Computed values

substitutional NH2 on the S site in a freestanding 2H-WS2 monolayer was studied in rev-vdW-DF2 (remark: not checked against measurements), where its formation energy when neutral (from N2 gas, H2 gas and α-S) equals 1.71 eV.
H_Se in free-standing monolayer 2H-WSe2 was studied in r²SCAN+rVV10 (remark: not checked against measurements), where its E^f[D^0] with H2 gas and solid Se as reservoirs equals 2.62 eV.
substitutional NO on the Se site in a freestanding 2H-MoSe2 monolayer was studied in HSE (remark: the same atoms are lower as another defect; a lower bound, as the guest's own compounds aren't counted; not checked against measurements), where its charge-neutral formation energy, Mo-rich limit, with N2 and O2 molecules as the N and O references equals 0.43 eV and its charge-neutral formation energy, Se-rich limit, with N2 and O2 molecules as the N and O references equals 1.58 eV.
Within HSE, a single Ge atom adsorbed on a suspended 2H-MoS2 monolayer (remark: not checked against measurements) is found to have a formation energy when neutral (from diamond-structure Ge) of 2.79 eV.
interstitial Co inside the layer in free-standing monolayer 2H-MoTe2 was studied in r²SCAN+rVV10 (remark: not checked against measurements), where its E_f (q = 0) vs. hcp Co equals 1.44 eV.
Within HSE, Al_N in free-standing monolayer h-BN (remark: the same atoms are lower as another defect; depends on the cell's size; a lower bound, as the guest's own compounds aren't counted; not checked against measurements) is found to have an energy of formation when neutral, boron-rich, taking aluminum from its fcc crystal of 6.58 eV and an energy of formation when neutral, nitrogen-rich, taking aluminum from its fcc crystal of 9.24 eV.